DFT results

zinc-blende SnC (F-43m), (110) surface, 5.3 Å film, hydrogen-capped by PBE0@PBE -> ionization energy 5.51 eV
In6Te3SeS2, sheet by DFT-PBEsol (remark: doubtful) -> ionization energy 5.63 eV
InN (F-43m), (110) surface, 8.9 Å film by PBE+D4 -> ionization energy 5.20 eV
Ga8Se5Te3, sheet by DFT-PBEsol (remark: doubtful) -> ionization energy 5.53 eV
SiC (100) (C2/m), 14.9 Å thick film by DFT-PBEsol -> ionization energy 4.10 eV [measured: SiC (cubic, F-43m): ionisation energy = 7 eV (photoemission threshold)]
rock-salt PbTe (Fm-3m), (001) surface, 9.7 Å film by HSEsol -> ionization energy 4.86 eV [measured: PbTe (Fm-3m): ionisation energy = 5 eV (sum of gap and electron affinity)]
SiGe (P3m1), (11-20) surface, 3.9 Å film, hydrogen-capped by DFT-HSE06 -> ionization energy 5.46 eV
NbVO5 (100) (Pmn21), 7.4 Å thick film by DFT-PBE -> ionization energy 7.00 eV
Ga2TeSe (R3m), 2D slab, 2L by DFT-HSE06 (remark: doubtful) -> ionization energy 5.22 eV
Sn2STe (R-3m), (11-20) surface, 8.5 Å film by DFT-HSE06 -> ionization energy 4.74 eV
In2PAs (11-20) (R3m), 4.3 Å thick film by PBE+D3(BJ) -> ionization energy 5.28 eV
KI (110) (Pm-3m), 6.1 Å thick film by PBE+D4 -> ionization energy 5.12 eV [measured: KI (Fm-3m): ionisation energy = 7 eV (approximate intrinsic photoelectric threshold, photoemission threshold)]
MgZnO2 (010) (Cm), 6.5 Å thick film by DFT (LDA) -> ionization energy 5.94 eV
SnGeSi4 (Imm2), (100) surface, 4.0 Å film, hydrogen-capped by HSE06@PBE -> ionization energy 5.17 eV
brookite (TiO2), (010) face, 9.2 Å thick film by PBEsol+U -> ionization energy 7.74 eV [measured: TiO2 (phase not stated): ionisation energy = 7.3 eV]
KTlCl2 (10-10) (P-3m1), 11.2 Å thick film by PBE+D4 -> ionization energy 6.04 eV
Janus SnSSe (P3m1), 2D slab, 4L by DFT (LDA) (remark: doubtful) -> ionization energy 6.52 eV
diamond cubic Si (Fd-3m), (111) surface, 15.8 Å film, hydrogen-capped by revTPSS -> ionization energy 4.83 eV
GeBi2Te4 (R-3m), 2D slab, 2L by vdW-DF-cx -> ionization energy 4.85 eV
tetragonal TlSe (101), 5.4 Å thick film by DFT-PBE -> ionization energy 5.39 eV
Ta2O5 (Cmmm), (010) surface, 6.6 Å film by SCAN -> ionization energy 5.92 eV
BaSrHf2O6 (100) (I-42m), 8.7 Å thick film by DFT-PBE -> ionization energy 5.77 eV
Hg2SSe (11-20) (P3m1), 6.4 Å thick film by DFT-PBEsol -> ionization energy 5.66 eV
rutile SnO2 (100) (P42/mnm), 9.5 Å thick film by PW91 -> ionization energy 8.15 eV [measured: SnO2 (P42/mnm): ionisation energy = 7.9 eV]
rock-salt ScN (110), 16.0 Å thick film by DFT-PBE -> ionization energy 3.31 eV
GeSb2Te4 (R3m), sheet, 1 layer by DFT-HSE06 (remark: doubtful) -> ionization energy 5.39 eV
In2AlAs3 (100) (I-4m2), 10.5 Å thick film by DFT (LDA) -> ionization energy 5.14 eV
monoclinic HfO2 (001), 7.9 Å thick film by DFT-PBE -> ionization energy 7.16 eV
AlB3N4, 2D slab by PBE+D3 -> ionization energy 5.64 eV
CdHgTe2 (Pmn21), (100) surface, 9.2 Å film by DFT-PBE -> ionization energy 5.21 eV
Cd2SSe (11-20) (R3m), 6.3 Å thick film by DFT-PBE -> ionization energy 5.71 eV
2H-WTe2, 2D slab, 2L by rev-vdW-DF2 -> ionization energy 4.83 eV